First-principles data

Compound & Symmetry & Method & Shear modulus [GPa] & Young's modulus [GPa] \\
\hline
iron ruthenium silicide (Fe$_{4}$RuSi$_{5}$) & R$\bar{3}$m & DFT (PBEsol) & 115 & 301 \\